Simulation summary

| compound | system | method | shortest Zn-Co distance from the solute [Å] | shortest Zn-Si distance from the solute [Å] | Voronoi volume of the Zn solute [Å³] |
|---|---|---|---|---|---|
| CoSi2 (fluorite, C1), Σ11 (113)[1-10] symmetric tilt GB, Zn on Si site | most stable site, one solute atom per 0.94 nm² | DFT-r2SCAN | 2.46 | 2.50 | 14.7 |